Calculated properties

optB88-vdW//rev-vdW-DF2 run on loss of one H atom from adsorbed CHCHC(O)CHCCHC to the Ru(0001) surface, leaving CCHC(O)CHCCHC* and H* (remark: the same calculation in rev-vdW-DF2 missed its lab check) finished: energy barrier for the surface reaction from the adsorbed initial state = 0.29 eV